Within r²SCAN ΔSCF on r²SCAN+rVV10 geometries, a Ti atom (in C2H8NOTi; bonded to O and N, and to 2 O of the surface) of the adsorbed product of the step (O)2Ti(NMe2)2* + H2O → (O)2Ti(NMe2)(OH)* + HNMe2 (earlier: Ti(NMe2)4 binds at O-H and loses NMe2 as HNMe2, then the grafted group loses NMe2 as HNMe2 to another O-H) on surface-hydroxylated anatase TiO2(001) (4.7 OH_t/nm²) (adsorbed at an areal density of 0.78/nm²) (remark: its lab check passed, but had no case like this; the real surface's full reconstruction is left out; one NMe2 had taken a further hydrogen beforehand, which the equation doesn't show; its calibration, in a metal, may not carry over; the product may have lower forms; less sure, as electrons probably drifted into a level that the hole pulls down; less sure for a transition metal in a compound) is found to have a Ti 2p3/2 BE (vs. E_vac of the adsorbate-free surface, one-point calibration to experiment) of 463.27 eV.
Within HSE, C on O's site next to Si on Hf's site in monoclinic HfO2 in P21/c (on the O site with 3 Hf neighbours at a mean 2.08 Å, net spin 1 μB at charge +3 and 0 μB at charge +2) (remark: it has rearranged away from the named sites; such barriers missed their lab check, and real ones can be far lower) is found to have a ΔEb for electron capture, q = +3 (classical, from potential energy curves along the configuration coordinate) of 0.70 eV and an activation barrier for capture of an electron at charge +3, Marcus model of 0.46 eV.
Pt on Si's site in HfSiO4 in I41/amd was studied in DD-RSH-CAM, where its d_min(Pt–O), q = +2 equals 1.80 Å, its Pt off-site displacement, q = +2 equals 0.43 Å, its d_min(Pt–O), q = +1 equals 1.82 Å, its Pt off-site displacement, q = +1 equals 0.02 Å, its d_min(Pt–O), q = 0 equals 1.84 Å and its Pt off-site displacement, q = 0 equals 0.06 Å.
The reaction Si-O + CH3OH → Si-OCH3 + H-O of one molecule with one Si-O bond in amorphous SiOCN with 11% H (modelled as Si40O40N18C10H14) (at one 1.63 Å bond picked for a low transition state, with the attacked Si bonded to 4 O, and the leaving O to 2 Si at an angle of 144° to the bond, at the transition state) was studied in r²SCAN+rVV10 (remark: the glass is a bond-switching model), where its partial-Hessian imaginary frequency (remaining host atoms fixed) equals 807 1/cm, its Si–O distance (attacked atom to leaving atom) equals 1.93 Å, its internuclear distance r between the attacked silicon and the oxygen of the attacking molecule equals 1.80 Å, its distance d(O–H) between the molecule's O and the H being transferred equals 1.24 Å and its leaving O–transferred H separation equals 1.19 Å.